Computed values

## amorphous GaZnO_x (Ga/Zn = 1/2), Zn atom (bonded to 4 O; 2.51 Å from the defect) at an O vacancy (charge +2; the missing O was bonded to 1 Ga and 3 Zn; nearest metals Ga at 2.1 Å, Zn at 2.3 Å, Zn at 2.4 Å, Zn at 2.5 Å and Zn at 3.2 Å)
DFT-r2SCAN results
remark: not checked against measurements; a learned potential made the glass; without the cell's charged background, about 0.2 eV higher per unit of positive charge; with the core hole its sign may differ
Zn 1s XPS binding energy shift (initial-state approximation) referenced to the mean of all Zn sites in the defect-free film: 0.41 eV
defect-induced initial-state shift in the Zn 1s binding energy of the same atom: 0.97 eV

## amorphous GaZnO_x (Ga/Zn = 1/5), Zn atom (bonded to 4 O; 3.40 Å from the defect) at interstitial H (charge -1; as H on metal; nearest metals Zn at 1.6 Å, Zn at 1.8 Å, Zn at 3.0 Å, Zn at 3.0 Å and Zn at 3.2 Å)
DFT-r2SCAN results
remark: such values missed their lab check; a learned potential made the glass; usually not the lowest form at this charge; the sign means little, as η is near 1
⁶⁷Zn quadrupolar coupling constant C_Q: -24.6 MHz
EFG tensor asymmetry: 0.93

## NH<sub>2</sub>/H-terminated GaN(10-10) (one NH<sub>2</sub> on each top-layer Ga, one H on each top-layer N), C atom (in CO; bonded to O, and to N and Ga of the surface) of reacted CO (turned into CH2NO (with NH2 from the slab, on Ga)), coverage 1.01 per nm²
r2SCAN on r2SCAN+rVV10 geometries results
remark: other products may be lower
Bader effective charge of carbon in the ground state: 1.13 e

## Zn2SnO4 (P4122) with W on 6.25% of the Sn sites (7.7×10²⁰ cm⁻³), periodic array of neutral dopants, at the undoped r2SCAN lattice, no spin-orbit coupling
TASK on r2SCAN geometries results
remark: not checked against measurements; the band is ill-defined, so it's taken as rigid; dopant states pin the Fermi level, so the carrier count is an estimate
E<sub>F</sub> − E<sub>C</sub>: 0.533 eV

## InAlP<sub>2</sub> (P-4m2) with 6.25% of the P sites occupied by Se (1.4×10²¹ cm⁻³), ordered alloy, periodic array of neutral dopants, at the undoped r2SCAN lattice, no spin-orbit coupling
LAK on r2SCAN geometries results
remark: not checked against measurements
Fermi-surface band velocity as a fraction of the undoped band's, corrected for folding by the dopant superlattice: 1.02
unfolded-band spectral weight at k<sub>F</sub>: 94 %
Se-derived fraction of the band at the Fermi level E<sub>F</sub>: 3.4 %
projection of the pristine host band onto the atom the dopant replaces, at the Fermi surface: 2.2 %

## H<sub>2</sub>O(ads) → OH(ads) + H(ads) on Mo(321) at an I precoverage of 6.3 nm⁻², 1.11 nm² cell
optB88-vdW//rev-vdW-DF2 results
remark: not checked against measurements
reaction energy with each species adsorbed separately: -1.15 eV

## Ru in the Cu (fcc) Σ27 (115)[1-10] symmetric tilt grain boundary, 1.0 solute atoms per nm²
DFT-r2SCAN results
remark: this method missed its lab check; may depend on the cell's size
E<sub>seg</sub> at the most stable site (reference: most stable site in bulk Cu, negative = bound): -0.19 eV

## Si(100)-(2×1), with one H on each dimer atom, reaction Si-H* + SiH2(NMe2)2 → Si-SiH2(NMe2)* + HNMe2 (ligand exchange on a hydrogen-ended surface), 1.18 nm² cell
r2SCAN+rVV10 results
out-of-plane dipole moment change per cell from the starting surface to the transition state (outward positive): 1.10 e Å
transition-state Hirshfeld charge of the reacting hydrogen atom: 0.08 e
transition-state Hirshfeld charge of the reacting nitrogen atom: -0.05 e
post-step minus pre-step surface dipole moment per cell (outward positive, any released gas excluded): 0.17 e Å

## NbC (space group Fm-3m), in tension along [110], other stresses relaxed
DFT-r2SCAN results
frequency of the softest non-translational phonon mode in a small supercell under 7.5% tensile strain (negative values denote imaginary modes): 1.28 THz

## Si migration in bulk W
DFT-r2SCAN results
remark: this method missed its lab check
diffusion activation energy Q, including any defect formation: 5.25 eV

## polar o-ZrO<sub>2</sub> with 6.25% of the cations replaced by Ga and 1.56% of the O sites left vacant as compensation, (001) film at -1% biaxial strain, one quasi-random Zr30Ga2O63 cell, lowest unconstrained path found for polarization reversal in 32 formula units
DFT-PBEsol results
remark: not checked against measurements
polarization reversal barrier: 25.5 meV per formula unit

## amorphous oxide with a metal composition of In:Ga:Zn = 5:1:3, In atom (bonded to 5 O; 3.76 Å from the defect) at an O vacancy holding two H (charge 0; as two H on metals; the missing O was bonded to 2 In and 2 Zn; nearest metals In at 2.1 Å, Zn at 2.3 Å, In at 2.4 Å, Zn at 2.6 Å and Zn at 3.7 Å)
LAK on r2SCAN geometries results
remark: such values missed their lab check, which had only other elements; a learned potential made the glass
quadrupole coupling constant C_Q of ¹¹⁵In: 164 MHz